DFT results

Na<sub>6</sub>WSiS<sub>8</sub> (#82)
functional: r2SCAN meta-GGA
volume: 22.4 Å^3/atom

κ-Hf<sub>9</sub>W<sub>4</sub>S
functional: r2SCAN meta-GGA
volume: 19.9 Å^3/atom

Zr2W3Re (P63/mmc), (11-23) surface
functional: r2SCAN meta-GGA
γ<sub>surf</sub>: 3.19 J m-2

ScHfN2 (I41/amd)
functional: r2SCAN meta-GGA
volume: 11.4 Å^3/atom

GaSnF<sub>7</sub> (#4)
functional: HSE06 hybrid DFT
calculated minimum direct band gap: 5.53 eV

Cu3In5Sb2S6 (I-43m), (110) surface
functional: r2SCAN meta-GGA
γ<sub>surf</sub>: 0.39 J m-2

V<sub>2</sub>Re (#139)
functional: r2SCAN meta-GGA
volume: 13.6 Å^3/atom

Li3Ti4Cl11 (P3)
functional: HSE06 hybrid DFT
calculated band gap: 1.45 eV

Na<sub>2</sub>Li<sub>2</sub>Zn<sub>3</sub>S<sub>5</sub> (#160)
functional: r2SCAN meta-GGA
volume: 18.4 Å^3/atom

Cu<sub>2</sub>Zn<sub>2</sub>Ge<sub>3</sub>I<sub>12</sub> (#12)
functional: HSE06 hybrid DFT
calculated minimum direct band gap: 2.84 eV
calculated energy gap including spin-orbit interaction: 2.61 eV

CuNbMo2S6 (Pnma)
functional: r²SCAN+rVV10
net spin moment: 0.00 μ_B/atom

GaAlO<sub>3</sub> (#33)
functional: r2SCAN meta-GGA
elastic shear modulus: 134 GPa
elastic modulus (E): 340 GPa